Calculated properties

With LC-ωPBE-D3(BJ)/SMD//B3LYP-D4, we obtain for the aqueous cleavage of the Si-O bond of SiF3-OB(OH)3⁻ (a cluster model of borosilicate glass) by HF with H3O⁺ (3 further explicit waters, etchant at 1 mol/L, its parts already together, associative path) (remark: this method missed its lab check) a Gibbs energy of the second intermediate relative to the separated reactants (adduct, 25 °C) of -30.0 kJ/mol.

Calculations on the aqueous cleavage of the Si-N bond of Si(NHSiH3)(NH2)2-NH2 (a cluster model of silicon nitride) by H3PO4 (3 further explicit waters, etchant at 1 mol/L, associative path) with r2SCAN-D4/SMD//B3LYP-D4 (remark: this method missed its lab check) yield a Gibbs energy of the second intermediate relative to the separated reactants (adduct, 25 °C) of -32.3 kJ/mol.

Calculations on the aqueous cleavage of the Ga-P bond of Ga(OH)2(H2O)-PH2 (a cluster model of GaP) by HF (1 further explicit water, etchant at 1 mol/L, a path on which the metal first binds the new group) with ωB97M-V/SMD//B3LYP-D4 (remark: this method missed its lab check; includes the metal's uptake of water; the metal may hold too few waters) yield a Gibbs energy of the second intermediate relative to the separated reactants (with the bond whole and a new group other than water on the metal, 25 °C) of -11.1 kJ/mol.